Simulation summary

Calculations on gaseous [GaH3]2 (name: gallium trihydride dimer) with ωB97X-D3(BJ) yield a d(Ga–Ga) of 2.565 angstrom and a shortest Ga–H distance of 1.551 angstrom.